Q: What does r2SCAN give for AlInTl2F6 in R-3, No. 148?
A: The electron density of states mass is 1.9 m_e, the effective density of conduction states at 300 K is 6.5e+19 per cm³, the distance to the next conduction band is 0.73 eV, the hole mass is 2.2 m_e, the hole density of states mass is 2.0 m_e and the effective density of valence states at 300 K is 7.2e+19 per cm³.

Task: estimate the r2SCAN+U result for MoBeF5 in C2/c, No. 15.
Answer: electron density of states mass 7.1 m_e, effective density of conduction states at 300 K 4.8e+20 per cm³, distance to the next conduction band of its spin 0.43 eV, hole mass 50 m_e, hole density of states mass 27 m_e and effective density of valence states at 300 K 3.6e+21 per cm³